At the r²SCAN+rVV10 level, C3H6AgClN4 [Pnma] shows an electron effective mass of 3.80 mₑ.
As measured, AlCuS2 (I-42d) has an electron mass of 0.12 m_e (single crystal, exciton reflectivity analysis). At the DFT (r2SCAN) level, chalcopyrite AlCuS2 shows an electron effective mass of 0.39 mₑ.